[rev-vdW-DF2] Pt2TaTe6 (C2/m): ΔH_f = -0.24 eV per atom
[PBEsol] BaAs (P-6m2): ΔH_f = -1.03 eV per atom
[r2SCAN-L] AlGaSnBi2 (P4/nmm) (remark: doubtful: it includes the strain energy of another functional's geometry): ΔH_f = 0.23 eV per atom
[SOGGA] Nb4Li3 (P6/mmm): ΔH_f = 0.45 eV per atom
[rSCAN] LiB3S5 (P1) (remark: doubtful: it includes the strain energy of another functional's geometry): ΔH_f = -0.67 eV per atom
[PET-OMat-S (machine-learned potential)] LaRu12 (I4/mmm): ΔH_f = 0.20 eV per atom
[HSE06] Fe6GaCd (P4/mmm) (remark: doubtful: it relaxed to a cell whose proportions differ from the given one's by over 8%): ΔH_f = 0.04 eV per atom
[LDA] AgCoO2 (R-3m) (remark: doubtful: it includes the strain energy of another functional's geometry): ΔH_f = -0.88 eV per atom
[HSE06] TiNi2Al (P4/mmm): ΔH_f = -0.53 eV per atom
[rMS-RPBEl] Pt2PdNi3 (P3m1) (remark: doubtful: it includes the strain energy of another functional's geometry): ΔH_f = -0.02 eV per atom
[mBEEF] AuSi4As2 (C2/m) (remark: doubtful: it includes the strain energy of another functional's geometry): ΔH_f = 0.21 eV per atom
[LAK] Al2B6N5P3 (P3m1) (remark: doubtful: it includes the strain energy of another functional's geometry): ΔH_f = -0.56 eV per atom
[r2SCAN] Zn3Al3Si2TaO14 (P321): ΔH_f = -2.68 eV per atom
[PET-MAD-S 1.6 (machine-learned potential)] ScAgHfSe4 (Imma): ΔH_f = -1.39 eV per atom
[MACE-MPA-0 (machine-learned potential)] Fe2Co (I4/mmm): ΔH_f = -0.04 eV per atom
[r2SCAN] TiMnFe2Ir2Al2 (I-4) (remark: doubtful: it includes the strain energy of another functional's geometry): ΔH_f = -0.54 eV per atom
[GAM] Li2HPS4 (P1): ΔH_f = -0.64 eV per atom
[HSE06] TiNiC2 (P4/nmm): ΔH_f = -0.18 eV per atom
[PBEsol] V2MoGe2 (P4/mbm): ΔH_f = -0.22 eV per atom
[HSE06] NbRu2Ni (P4/mmm) (remark: doubtful: it includes the strain energy of another functional's geometry): ΔH_f = -0.27 eV per atom
[SevenNet-l3i5 (machine-learned potential)] HfTiVTe6 (P3m1) (remark: doubtful: it includes the strain energy of another functional's geometry): ΔH_f = -0.61 eV per atom
[SevenNet-l3i5 (machine-learned potential)] YCu2AlGa (I4mm): ΔH_f = -0.42 eV per atom
[PET-OMAD-S (machine-learned potential)] V5Nb3 (P4/mmm): ΔH_f = 0.05 eV per atom
[PET-OMAD-S+D3(BJ) (machine-learned potential)] BeS (P4_2/mnm): ΔH_f = -1.12 eV per atom; vs expt.: BeS (F-43m): formation enthalpy = -1.23 eV/atom (298 K)